DFT results

Crystal, Symmetry, System, Method, Remark, Result
zinc blende AlN co-doped with 4.17% Zn and 4.17% Zr on the cation sites, -, "fully relaxed, single Al44Zn2Zr2N48 SQS", HSE06 on r2SCAN+rVV10 geometries, not checked against measurements, total energy difference with respect to the wurtzite phase 65.6 meV per formula unit
a free-standing (10-10) film of 6 cation layers cut from wurtzite (P63mc) GaN, -, "2×1 cell, with 2 H2O taken up on each face per 33 Å² cell", r2SCAN+rVV10, not checked against measurements, "cation layer 1 effective coordination number (layers numbered from the surface, mean of top and bottom) 4.0; cation layer 2 effective coordination number (layers numbered from the surface, mean of top and bottom) 4.0; cation layer 3 effective coordination number (layers numbered from the surface, mean of top and bottom) 4.0"
"InGaZnO4 (amorphous, low density, 5.24 g/cm³)", -, "Zn atom (with a share of the trapped electrons; neighbours O at 1.92, 1.93 and 2.37 Å; nearest metal Ga at 2.41 Å; 1.9 Å from the defect) at an O vacancy (charge 0; the missing O was bonded to 2 Ga and 1 Zn; nearest metals Ga at 1.7 Å, Ga at 1.8 Å, Zn at 1.9 Å, Zn at 2.9 Å and Zn at 3.6 Å)", r2SCAN, such values missed their lab check; a learned potential made the glass, C_Q(⁶⁷Zn) 32.9 MHz; asymmetry parameter η of the electric field gradient tensor 0.25
a-SiO2 (4.1 OH/nm²), -, "full inhibitor layer of 1,2-ethanedithiol (bound by ethanedithiol → C2H5S2* + H*, opening a bond of the surface), A = 1.45 nm², θ = 3.4 molecules nm⁻²", rev-vdW-DF2//r2SCAN+rVV10, r2SCAN+rVV10 missed its lab check on layers' densities and losses; one patch of a glass that a learned potential made; sensitive to the site; the slab has a lower form; this layer may not form, mean reaction energy per molecule -0.43 eV; ΔE_rxn for re-adsorbing the most weakly bound molecule -0.39 eV
AlEt3 adsorbed on bare Cu2O(111), -, "non-dissociative adsorption, θ = 0.81 nm⁻²", r2SCAN+rVV10, "distant slab atoms move, so it may depend on the cell's size; the surface is metastable, as it has a lower form; at best metastable, as a reacted form is lower in r2SCAN+rVV10", "shortest bond from adsorbate Al to surface Cu 2.65 Å; shortest bond from adsorbate C to surface Cu 1.97 Å; shortest bond from adsorbate Al to surface O 1.83 Å; shortest bond from adsorbate H to surface Cu 1.78 Å; largest Al-C bond length change, adsorbed minus free molecule 0.286 Å; largest C-H bond length change, adsorbed minus free molecule 0.035 Å"
cyclo[C(CH2CH3)(Si)CHCHCHCH] adsorbed on Ni-terminated δ-Ni2Si(100) (axes b < a < c), -, -, RPBE//rev-vdW-DF2, the same calculation in rev-vdW-DF2 missed its lab check, formation energy w.r.t. CH4(g) + SiH4(g) + H2(g) 7.10 eV
β-Ga2O3, -, "substitutional Sb impurity at the Ga site, Ga(oct) site, charge state 0, [defect] = 1 × 10²⁰ cm⁻³, directional average", r2SCAN + T-matrix and Boltzmann transport, "this method missed its lab check; probably a little high, from the phonon mesh", decrease in the lattice contribution to the thermal conductivity at 300 K 28 %; thermal resistivity increment ΔW (300 K) 21 m K/kW
cubic Al, "Fm-3m, no. 225", "cleavage on the (311) plane, cleaved between atomic layers spaced 1.20 Å apart", r2SCAN, not checked against measurements, "relaxed W_sep (1×1 cell, total for the two surfaces) 2.26 J/m^2; ideal work of separation W_sep to create two unrelaxed surfaces 2.30 J/m^2; critical cleavage stress σc for rigid separation 14.8 GPa; separation δ at maximum traction 0.6 Å; rigid W_sep per broken bond 0.27 eV"
amorphous indium gallium oxide with an atomic In:Ga ratio of 1:1, -, "O atom (bonded to 1 In and 2 Ga; 3.74 Å from the defect) (the higher in shift of 2 such) at interstitial H (charge +1; as a hydroxyl; nearest metals Ga at 2.3 Å, Ga at 2.3 Å, Ga at 2.5 Å, Ga at 2.9 Å and In at 3.2 Å)", r2SCAN, "not checked against measurements; a learned potential made the glass; without the cell's charged background, about 0.2 eV higher per unit of positive charge; with the core hole its sign may differ", "ΔEB(O 1s, initial state) with respect to the pristine-film O average -0.01 eV; ΔEB(O 1s, initial state) with respect to the same site in the defect-free cell 0.07 eV"
gaseous W(C2H4)(CO)4, -, name: tetracarbonyl(ethylene)tungsten, ωB97M-V without VV10//ωB97X-D3(BJ), -, net dipole moment 3.62 D
"wz-GaN:Li,Zr with 4.17% Li and 8.33% Zr as percentages of all cation sites", -, "fully relaxed, single Ga42Zr4Li2N48 SQS", PBEsol, not checked against measurements, electromechanical coupling coefficient k_t² 3.1 %
formation of Co(TMEDA)Cl* and Al(C2H5)3Cl* from Co(TMEDA)Cl2* and Al(C2H5)3* over Al/Co-terminated CoAl(110), -, tmeda: tetramethylethylenediamine, r2SCAN+rVV10//rev-vdW-DF2, "the same calculation in rev-vdW-DF2 missed its lab check; the energy of spin polarization is rev-vdW-DF2's; may be too high, as its change with spin is borrowed; only an estimate, as no saddle converged; the slab's lower magnetic state isn't used", activation barrier with respect to the separately adsorbed reactants 1.02 eV